Calculated properties

| Formula | Space group | Case | Functional | Remark | Computed energy band gap [eV] |
|---|---|---|---|---|---|
| Li2C2 | Immm | - | HSE | - | 4.68 |
| V2SiO7 | Pa-3, cubic | start: r²SCAN | GW (G₀W₀@r²SCAN) | - | 4.60 |
| Bi3In3Se8 | R-3m, rhombohedral | - | HSE | - | 0.00 |
| Ca8PbZn7O16 | Cm, monoclinic | - | r²SCANh | - | 2.62 |
| Ti6AlC4 | Cmcm, orthorhombic | - | HSE | - | 0.00 |
| La2C2Te | C2/c, monoclinic | - | r²SCAN+rVV10 | - | 0.00 |
| TmBiO3 | Ibca, orthorhombic | - | HSE | 4f levels left out | 3.26 |
| MgCd2Se2S | Cmc21 | start: r²SCAN | GW (G₀W₀@r²SCAN) | - | 2.90 |
| Na2TlGdCl6 | R-3, rhombohedral | - | r²SCAN | - | 3.59 |
| Zr6TlAl | P4/mmm | - | r²SCAN | - | 0.00 |
| Gd4N2S3 | C2/m | - | HSE | - | 2.22 |
| Ta6V7 | R-3m, rhombohedral | - | BEEF-vdW | - | 0.00 |